According to HSE06 hybrid DFT, Pt_i in HfZrO4 (HZO) in #2 (atomically ordered alloy) has a distance from the Pt atom to its nearest neighbour, O (charge +4) of 1.97 Å, a distance from the Pt atom to its nearest neighbour, O (charge +2) of 1.99 Å, a distance from the Pt atom to its nearest neighbour, O (charge 0) of 1.98 Å and a distance from the Pt atom to its nearest neighbour, O (charge -2) of 2.17 Å.